Simulation summary

[r²SCAN + SOC] KLaO2 (R-3m), holes: Seebeck coefficient at 900 K (doping 1e+18 per cm³) = 876 μV/K, Seebeck coefficient at 900 K (doping 1e+19 per cm³) = 677 μV/K, Seebeck coefficient at 900 K (doping 1e+20 per cm³) = 479 μV/K, Seebeck coefficient at 900 K (doping 1e+21 per cm³) = 284 μV/K
[r²SCAN + SOC] BaGeB2Se6 (P1), p-type carriers: Seebeck coefficient at 900 K (doping 1e+18 per cm³) = 754 μV/K, Seebeck coefficient at 900 K (doping 1e+19 per cm³) = 556 μV/K, Seebeck coefficient at 900 K (doping 1e+20 per cm³) = 359 μV/K, Seebeck coefficient at 900 K (doping 1e+21 per cm³) = 166 μV/K
[r²SCAN + SOC] Ti2ReB2 (P4/mbm), p-type carriers (remark: The undoped crystal's own electrons and holes change the coefficient by 10 μV/K or more up to 10²¹ per cm³ at 300 K, up to 10²¹ at 600 K and up to 10²¹ at 900 K, and the second set's often at heavier doping and lower temperature too. Those values hang on the overlap, and on giving electrons and holes the same relaxation time. r2SCAN can close a real gap. HSE06 gives these bands no gap): Seebeck coefficient at 900 K (doping 1e+18 per cm³) = 11 μV/K, Seebeck coefficient at 900 K (doping 1e+19 per cm³) = 11 μV/K, Seebeck coefficient at 900 K (doping 1e+20 per cm³) = 11 μV/K, Seebeck coefficient at 900 K (doping 1e+21 per cm³) = 13 μV/K
[HSE06 + SOC] trizinc diantimonide (C2/m), free carriers (electrons): Seebeck coefficient at 900 K (doping 1e+18 per cm³) = -56 μV/K, Seebeck coefficient at 900 K (doping 1e+19 per cm³) = -74 μV/K, Seebeck coefficient at 900 K (doping 1e+20 per cm³) = -85 μV/K
[r²SCAN + SOC] hafnium titanate (P21212), p-type carriers: Seebeck coefficient at 900 K (doping 1e+18 per cm³) = 872 μV/K, Seebeck coefficient at 900 K (doping 1e+19 per cm³) = 674 μV/K, Seebeck coefficient at 900 K (doping 1e+20 per cm³) = 476 μV/K, Seebeck coefficient at 900 K (doping 1e+21 per cm³) = 282 μV/K
[r²SCAN + SOC] TlTmSe2 (R-3m), p-type carriers: Seebeck coefficient at 900 K (doping 1e+18 per cm³) = 489 μV/K, Seebeck coefficient at 900 K (doping 1e+19 per cm³) = 296 μV/K, Seebeck coefficient at 900 K (doping 1e+20 per cm³) = 128 μV/K
[HSE06 + SOC] SrGa2Te4 (I422), p-type carriers: Seebeck coefficient at 900 K (doping 1e+18 per cm³) = 322 μV/K, Seebeck coefficient at 900 K (doping 1e+19 per cm³) = 406 μV/K, Seebeck coefficient at 900 K (doping 1e+20 per cm³) = 229 μV/K, Seebeck coefficient at 900 K (doping 1e+21 per cm³) = 105 μV/K
[HSE06 + SOC] AgScHfS4 (Imma), p-type carriers: Seebeck coefficient at 900 K (doping 1e+18 per cm³) = 682 μV/K, Seebeck coefficient at 900 K (doping 1e+19 per cm³) = 484 μV/K, Seebeck coefficient at 900 K (doping 1e+20 per cm³) = 295 μV/K, Seebeck coefficient at 900 K (doping 1e+21 per cm³) = 132 μV/K